{"compound": "CH3-terminated amorphous SiO2 (4.1 Si-CH3 nm⁻²)", "system": "surface Si atom (bonded to 3 O and C; 2.7 Å below the adsorbate-free surface's top heavy atom) beside reacted XeF2 (split into Xe (with no bond to the surface), CH3F (with CH3 from the slab, with no bond to the surface) and F (on Si)), coverage = 0.69/nm2", "method": "r2SCAN+rVV10", "remark": "one small patch, and a learned potential made the glass; other products may be lower", "shortest bond length Si-O [Å]": 1.64, "longest bond length Si-O [Å]": 1.65, "bond length Si-C [Å]": 1.84}